Simulation summary

According to r2SCAN+rVV10, Cs2 Pd1 Te2 (Immm) has an atomic volume of 37.9 Å^3/atom.
According to DFT-PBEsol, a (120)-oriented surface of Al10 Fe4 Ni5 (I4/m) (spin-unpolarized) has an E_vac − EF of 4.85 eV.
According to DFT-r2SCAN, a (001)-oriented surface of Cu2 Ga1 Hg1 (P4/nmm) has a specific surface energy of 0.47 J/m^2.
According to DFT-r2SCAN, B5C6N5 (Cc) has a r2SCAN electronic dielectric constant of 7.02.
According to DFT-r2SCAN, Co3 N1 Pt1 (Cmcm) has a net spin moment of 0.00 μB per atom.
At the DFT-r2SCAN level, a (10-11)-oriented surface of Hf3 N2 P2 (R-3m) (slab: large) shows a CO adsorption energy (r2SCAN) of -0.86 eV.
At the r2SCAN+rVV10 level, Pb1 S4 Se2 Sn1 Zr2 (Pmn21) shows a mass per unit volume of 5.32 g/cm3, an energy relative to competing phases of 18 meV atom⁻¹ and an atomisation energy per atom of 4.89 eV atom⁻¹.
At the DFT-r2SCAN level, Ga1 Hf3 In1 N2 (P2/m) shows a ΔEf of -1.14 eV atom⁻¹.
At the DFT-r2SCAN level, the (0001) surface of Au3Ti6N4 (P3m1) (remark: on the first side of (0001), next to Au) shows a dissociation barrier of adsorbed H2O (r2SCAN) of 1.80 eV, an activation barrier Ea for dissociative adsorption of H2O(g) calculated with the r2SCAN functional of 1.54 eV, a r²SCAN co-adsorption energy of adjacent H2O fragments of 1.23 eV and a r2SCAN TS energy for H2O dissociation relative to the gas-phase molecule and clean surface of 1.54 eV.
At the GW (G₀W₀@r2SCAN) level, Au1 Rh1 S2 (R-3m) (start: r²SCAN) shows a computed energy band gap of 1.43 eV.
According to DFT-r2SCAN, a (0001)-oriented surface of As1 Pt1 Tm1 (P-6m2) has an E_vac − EF of 2.39 eV.
At the G0W0 with spin-orbit coupling level, Ag1 Ba2 O3 (Cmcm) shows a computed energy band gap of 2.47 eV.
According to DFT-r2SCAN, a (0001)-oriented surface of Ho3 Pt2 (R-3) has an E_vac − EF of 3.36 eV.
At the DFT-r2SCAN level, Hf1 Na2 O6 Te1 (P-31c) shows a ΔEf of -2.24 eV atom⁻¹.
According to DFT-HSE06, Cs2 Se2 Sn1 Te1 (C2/m) has a computed energy band gap of 2.32 eV.
At the DFT-PBEsol level, Cu47 Ge6 Ni1 (Pm) shows a G-modulus of 48 GPa and an elastic modulus of 131 GPa.